First-principles data

layered hexagonal (held flat) GaN with Mg on 8.33% of the cation sites and Ge on 8.33% of the cation sites, stress-free, one quasi-random Ga40Mg4Ge4N48 cell by r2SCAN+rVV10 -> mean Ga charge state from Bader partitioning, positive for electron loss 1.70 e, mean Mg charge state from Bader partitioning, positive for electron loss 1.71 e, mean Ge charge state from Bader partitioning, positive for electron loss 2.11 e, mean N charge state from Bader partitioning, positive for electron loss -1.74 e